Calculated properties

1. Pt_Ta substitutional defect in amorphous Ta4N5, average over sites: r2SCAN (remark: not checked against measurements; a learned potential made the glass; other atoms move most in some hops; some hops don't start from their lowest state; sites were chosen for an easy hop of the host's atom) E_m into a neighbouring V_Ta 1.32 eV
2. atomic Cu adsorbed on Al-terminated θ-CuAl2(001) precovered with 4.1 CH3 per nm², cell cross-section 1.46 nm^2: rev-vdW-DF2 (remark: the surface itself rearranges; an adsorbed atom has sunk below the surface) shortest Cu-Al distance (adsorbate Cu, surface Al) 2.37 Å, nearest-neighbor distance from adsorbate Cu to surface Cu 2.58 Å
3. alpha-aluminum oxide, Fe on the Al site: DD-RSH-CAM (remark: less sure for a partly filled d or f shell; a charge may not be stable; the carriers may be the host's own; the host's gap may be too wide; this method missed its lab check) (3+/2+) level relative to the valence band maximum 0.97 eV, (3+/2+) level's depth below the conduction band minimum 9.01 eV
4. LuNi4B (space group P6/mmm), r2SCAN structure: LAK + Boltzmann transport with a constant relaxation time (remark: the same calculation in r2SCAN missed its lab check on Hall coefficients for a constant mean free path; a component's sign depends on the scattering that is assumed; so anisotropic that a polycrystal's value can lie far from the mean) ordinary Hall coefficient for B ∥ a and ω_cτ ≪ 1 at 295 K (R_H < 0 for electrons) 1.71 ×10⁻¹⁰ m³/C, ordinary Hall coefficient R_0 in the low-field limit (T = 295 K, H ∥ c, negative for electrons) 2.53 ×10⁻¹⁰ m³/C, ordinary R_H at 295 K (low-field limit, directional average, negative if electron-like) 1.99 ×10⁻¹⁰ m³/C
5. GeH4 on clean monoclinic HfO2(-111), adsorbed without dissociation, 0.76/nm²: r²SCAN+rVV10 shortest adsorbate–surface H–Hf distance 2.43 Å, largest-magnitude change in Ge-H bond length on adsorption (signed) 0.016 Å
6. CNH2* -> NH2* + C* at the Si-terminated tetragonal MoSi2 (112) surface: RPBE//rev-vdW-DF2 reaction barrier measured from the adsorbed reactant 1.18 eV
7. gas-phase reaction GaH2(NHMe) → GaH + MeNH2: PBE0-D3(BJ) (remark: not checked against measurements) ΔH‡_298K for a single step 246.5 kJ mol⁻¹, ΔS‡ (298 K, 1 bar), one step 3 J/(mol K)
8. cubic Al3Sc (scandium trialuminide) (space group Pm-3m, #221), interstitial N atom, lowest-energy site, N coordinated by 4 Al and 2 Sc: r2SCAN net Bader charge of nitrogen -2.63 e, volume of the N atom's Bader basin 15.0 Å³
9. a shorted capacitor of polar (Pca21) ZrO2 (001) between Rh(111) electrodes, 8 cation planes thick, fcc Rh strained to fit the film, abrupt single-domain model, polarization counted from cubic fluorite: RPBE on r²SCAN+rVV10 geometries (remark: the same calculation in r2SCAN+rVV10 missed its lab check; includes any change in the interface's bonding) n-type SBH difference between polarization states (away from minus toward the electrode) -0.35 eV
10. N on O's site in amorphous In-Ga-Zn oxide (In:Ga:Zn = 1:2:1), at an O site originally bonded to Ga at 1.82 Å, Ga at 1.85 Å, Ga at 2.09 Å: DD-PBE0 (remark: a learned potential made the glass; not checked against measurements, and a related check on crystals missed; one site in one model; includes a lasting rearrangement of the glass) (1+/1-) level's depth below the conduction band minimum 1.00 eV, (1+/1-) level relative to the valence band maximum 2.63 eV
11. tellurobismuthite (bismuth(III) telluride), As on the Te site, 6c site, 3 Bi and 2 Te neighbors at an average distance of 3.36 Å: r²SCAN+rVV10 with HSE06 band edges + a hydrogenic model with r²SCAN's band mass (remark: spin-orbit coupling matters here, and is left out; this method missed its lab check) (0/1-) level relative to the valence band maximum 0.00 eV, (0/1-) level's depth below the conduction band minimum 0.84 eV
12. vacant O site in amorphous In–Ga oxide (In:Ga = 1:2), sample-averaged value: HSE06 (relaxed in HSE06) (remark: a learned potential made the glass; not checked against measurements; the RPA puts such levels lower in energy) (+2/0) charge transition level below the conduction band minimum, between the most stable site of each charge state -0.11 eV
13. β-silicon nitride (space group P63/m, #176), Mn on the Si site, charge +1, spin 1, about Cs symmetry, nucleus: Mn with 4 N at 1.74 to 1.78 Å, part of the defect and with the most spin: DD-PBE0 on HSE06 geometries (remark: not checked against measurements) ⁵⁵Mn NQCC (eQV_zz/h) -25.9 MHz
14. hexagonal MoP (molybdenum phosphide) (space group P-6m2, #187), unsupported 0.8-nm-thick nanosheet with (0001) faces, made, 5-atomic-layer slab, Mo termination on both surfaces, ordered N overlayer adsorbed on the upper one at a coverage of 5.5 atoms/nm²: PBEsol on rescaled r²SCAN geometries (remark: this method missed its lab check on elements' work functions) WF (avg. of top and bottom faces) 4.49 eV
15. OSG network (SiCOH) of composition Si22C22O33H66 with as many CH3 groups as silicon atoms, one H2O molecule: PBE0-D3(BJ) on r²SCAN+rVV10 geometries (remark: not checked against measurements; the glass is a bond-switching model; in some cells a lower path may be missing) median E_a for permeation (highest transition state on the easiest route through the glass vs. the free gas, n = 5 cells) -0.08 eV, migration barrier from the lowest-energy site to the highest saddle point on the most favorable path through the glass, median across 5 simulation cells 0.43 eV
16. substitutional C at a top-layer Ru site of Al/Ru-terminated RuAl(110), C moves off-site on relaxation: RPBE on rescaled rev-vdW-DF2 geometries (remark: the same calculation in rev-vdW-DF2 missed its lab check on pure metals) ΔE for host + CH4(g) → host with C in place of one Ru + 2 H2(g) + Ru(s) 2.76 eV, solute segregation energy (zero at the corresponding site 4.2 Å deep, negative where this site is more stable) -1.47 eV